* adsorbate-free TiN(100), ordered monolayer of the alkyne C10H18 (R-C≡CH → RCC* + ½ H2, R = octyl), 3.2 molecules per nm², 2 per cell: r2SCAN+rVV10 on rev-vdW-DF2 geometries (remark: not checked against measurements) reaction energy per molecule (from the uncoated surface and the gas, negative if favourable) -1.07 eV, work function of the uncoated surface 2.79 eV